First-principles data

| compound | system | theory | remark | binding energy Eb of the oxygen 1s level with respect to the vacuum level of the surface without adsorbates (calibrated to one measured line) [eV] | XPS chemical shift of O 1s from the substrate component [eV] |
|---|---|---|---|---|---|
| hydroxylated monoclinic HfO₂ (1̄11) facet with 2.3 terminal OH and 2.3 μ-OH groups per nm² | O atom (in H2O2Zr; bonded to H and Zr, and to Hf of the surface) of the adsorbed product of the step O-H* + O-Zr(OH)3* → (O)2Zr(OH)2* + H2O (earlier: ZrCl4 binds at O-H and loses Cl as HCl, then H2O replaces the grafted group's Cl with OH, releasing HCl (three times)), adsorbate coverage of 0.76 per nm² | PBEsol ΔSCF on r2SCAN+rVV10 geometries | its lab check passed, but had no case like this; the product may have lower forms | 537.18 | 1.83 |
| amorphous Al2O3 with 7.2 OH per nm² | O atom (in a molecule with no bond to the surface; bonded to C; one of 3 alike) of intact adsorbed tricarbonyl(1,3-cyclohexadiene)ruthenium, coverage 0.90 per nm² | HSE06 ΔSCF on r2SCAN+rVV10 geometries | its lab check passed, but had no case like this; one small patch, and a learned potential made the glass; the surface is metastable, as it has a lower form | 538.99 | 2.99 |
| α-cristobalite SiO2(101) with 4.9 single silanols per nm² | surface O atom (bonded to Si, and to V of the adsorbate; 0.3 Å below the adsorbate-free surface's top heavy atom) beside the adsorbed product of the step O-VO(OiPr)2* + H2O → O-V(OH)2(OiPr)2* (earlier: VO(OiPr)3 binds at O-H and loses OiPr as iPrOH), coverage 0.61 per nm² | HSE06 ΔSCF on r2SCAN+rVV10 geometries | its lab check passed, but had no case like this; the product may have lower forms | 536.92 | -1.04 |